Within r2SCAN, YbCo2Si2 (space group I4/mmm) is found to have an E_f of -0.7 eV per atom.